crystal & space group & method & remark & result \\
\hline
tetragonal DyCuOSe & P4/nmm, tetragonal & PBEsol & - & magnetic moment per atom 1.2 μB per atom \\
cubic titanium monophosphide & Fm-3m, cubic & PBEsol+DMFT & - & max. long-lived d moment (PM state) 0.129 μ_B; maximum short-time (τ = 0) d-shell moment 1.606 μ_B; mass enhancement m*/m 1.175 \\
orthorhombic TiCoGa2 & Cmcm, orthorhombic & r²SCAN & - & DOS within ~0.2 eV of EF 0.514 states/eV per atom; Hill-averaged shear modulus GH 65.72 GPa; Hill Young's modulus EH 172.1 GPa; Poisson's ratio (Hill) 0.310; longitudinal sound speed in the polycrystalline material 5.700 km/s; shear sound speed (polycrystalline) 2.993 km/s \\
MgCr2Pd9 & I4/mmm & PET-OMat-S (machine-learned potential) & not the ground state & Hill-averaged shear modulus GH 53.25 GPa; Hill Young's modulus EH 136.9 GPa; elastic constant C11 182.4 GPa; elastic constant C12 31.11 GPa; elastic constant C13 94.38 GPa; elastic constant C33 167.0 GPa \\
orthorhombic Li2SOH2 & Pmn2_1, orthorhombic & HSE06 & - & volume 11 Å³/atom \\
Fe6CGe2 & P-62m & r²SCAN & - & magnetic moment per atom 1.5 μB per atom \\
monoclinic Ti2CoSb & P2_1/m, monoclinic & PBEsol+DMFT & - & max. long-lived d moment (PM state) 0.136 μ_B; maximum short-time (τ = 0) d-shell moment 1.645 μ_B; mass enhancement m*/m 1.240 \\
tetragonal Cd2SnSiAs4 & I-42m, tetragonal & PBEsol & - & formation enthalpy -0.1 eV atom⁻¹ \\